At the ωB97M-V/SMD//B3LYP-D4 level, the first transition state in the aqueous cleavage of the Si-Si bond of SiF3-SiF3 (a cluster model of silicon) by HF (3 further explicit waters, etchant at 1 mol/L, associative path; at this point: Si-F forms and H transfer) shows a Si-Si Wiberg bond order (bond to the leaving group) of 0.84, an intrinsic atomic orbital charge on the central Si of 1.62 e, an intrinsic atomic orbital charge on the leaving Si of 1.61 e and a Si-F Wiberg bond order (forming bond) of 0.15.